DFT results

* M-phase (P21/c) HfO2 (001) film with 2 layers of metal ions and vacuum on both sides, bare surfaces: one-shot HSE06 on r²SCAN+rVV10 orbitals and geometries (remark: not checked against measurements; it may have no barrier to the lower form; only metastable; the k-mesh can miss a band edge) electron affinity from the bulk band edge for the surface with the higher vacuum level 2.41 eV, electron affinity E_vac − EC (bulk EC, lower of the two faces' vacuum levels) 2.40 eV
* free-standing (111) slab of polar orthorhombic (Pca21) ZrO2 with 5 cation layers, polar c axis, OH⁻ groups added to the positive face and H⁺ ions to the negative face, 1 of each per 46 Å² surface cell: one-shot HSE06 on r²SCAN+rVV10 orbitals and geometries (remark: not checked against measurements; sensitive to the arrangement of H; the k-mesh can miss a band edge) EA (bulk band edge, positive polar face) 1.99 eV, bulk-referenced electron affinity (negative polarization face) 1.61 eV